Simulation summary

According to DFT-PBEsol, CuNiYLa (#38) has a Debye temperature derived from elastic moduli of 204.0 K. According to SevenNet-l3i5 (machine-learned potential), In5Y4Se3 (#12) has a Debye temperature derived from elastic moduli of 182.6 K.